Compound & Symmetry & Case & Functional & E_int of the pair (< 0 for attraction) [eV] \\
\hline
Zn₂Tl₁₂Ba₇S₁₄ & P1 & short dopant–dopant distance & rVV10 & -0.747 \\